formula & symmetry & system & theory & result & lab value \\
\hline
Ga4P3As & I-42m & - & DFT (PBEsol) & onset of strong absorption (10 per μm) 2.323 eV; reflectance at 589 nm 38.13 %; refractive index at 589 nm 4.219; extinction coefficient at 589 nm 0.198; refractive index at 193 nm 1.177; extinction coefficient at 193 nm 2.783 & - \\
cubic potassium niobate & - & - & AK13 & onset of strong absorption (10 per μm) 2.740 eV; reflectance at 589 nm 20.16 %; refractive index at 589 nm 2.630; extinction coefficient at 589 nm 0.000; refractive index at 193 nm 1.532; extinction coefficient at 193 nm 0.748 & KNbO3 (amorphous): refractive index = 2.119 (barrier layer amorphised by He ion implantation, waveguide mode profiling) \\
AgAlSe$_{2}$ (silver aluminum selenide) & P-4m2 & -1.5% (001) biaxial strain & DFT (PBEsol) & onset of strong absorption (10 per μm) 2.671 eV; reflectance at 589 nm 25.86 %; refractive index at 589 nm 3.030; extinction coefficient at 589 nm 0.329; refractive index at 193 nm 2.142; extinction coefficient at 193 nm 2.128 & unstrained AgAlSe2 (chalcopyrite, I-42d): refractive index = 2.47 \\
HgZn$_{7}$S$_{6}$Se$_{2}$ & P3m1 & - & SOGGA11-X & onset of strong absorption (10 per μm) 5.173 eV; reflectance at 589 nm 14.16 %; refractive index at 589 nm 2.206; extinction coefficient at 589 nm 0.000; refractive index at 193 nm 2.879; extinction coefficient at 193 nm 0.479 & - \\
moissanite-6H (silicon carbide) & - & under +0.75% shear between [1-100] and [11-20] & DFT (r2SCAN) & onset of strong absorption (10 per μm) 5.058 eV; reflectance at 589 nm 20.44 %; refractive index at 589 nm 2.650; extinction coefficient at 589 nm 0.000; refractive index at 193 nm 3.968; extinction coefficient at 193 nm 1.240 & unstrained SiC (6H, P63mc): refractive index = 2.655 \\
Zr$_{2}$Pd$_{2}$InP & I-42d & +0.75% (100) biaxial strain & DFT (PBEsol) & onset of strong absorption (10 per μm) 1.210 eV; reflectance at 589 nm 52.33 %; refractive index at 589 nm 4.798; extinction coefficient at 589 nm 2.577; refractive index at 193 nm 1.890; extinction coefficient at 193 nm 2.601 & - \\
Ba2BiSbO6 & Cm & - & B3PW91 & onset of strong absorption (10 per μm) 2.770 eV; reflectance at 589 nm 20.19 %; refractive index at 589 nm 2.611; refractive index at 193 nm 2.076; extinction coefficient at 193 nm 0.725 & - \\
cinnabar-type HgSe & P3221 & - & r2SCAN+D3(BJ) & onset of strong absorption (10 per μm) 2.268 eV; reflectance at 589 nm 36.67 %; refractive index at 589 nm 4.061; extinction coefficient at 589 nm 0.186; refractive index at 193 nm 1.084; extinction coefficient at 193 nm 1.739 & HgSe (F-43m): refractive index = 3.46 (at 589 nm) \\
Hf$_{2}$ZrSnO$_{8}$ & P-42m & - & DFT (r2SCAN) & onset of strong absorption (10 per μm) 4.876 eV; reflectance at 589 nm 14.39 %; refractive index at 589 nm 2.223; extinction coefficient at 589 nm 0.000; refractive index at 193 nm 2.764; extinction coefficient at 193 nm 0.995 & - \\
Na$_{2}$RbAsF$_{6}$ & Fm-3m & - & evGW@r2SCAN & onset of strong absorption (10 per μm) 6.566 eV; reflectance at 589 nm 2.762 %; refractive index at 589 nm 1.399; extinction coefficient at 589 nm 0.000; refractive index at 193 nm 1.690; extinction coefficient at 193 nm 0.033 & - \\
BaAgPO$_{4}$ & P-42$_{1}$m & - & DFT (r2SCAN) & onset of strong absorption (10 per μm) 5.522 eV; reflectance at 589 nm 7.259 %; refractive index at 589 nm 1.738; extinction coefficient at 589 nm 0.000; refractive index at 193 nm 1.993; extinction coefficient at 193 nm 0.467 & - \\
monoclinic Al$_8$GaInAs$_4$Sb$_6$ & #6 & - & B1WC & onset of strong absorption (10 per μm) 2.667 eV; reflectance at 589 nm 31.36 %; refractive index at 589 nm 3.542; extinction coefficient at 589 nm 0.114; refractive index at 193 nm 1.162; extinction coefficient at 193 nm 2.630 & - \\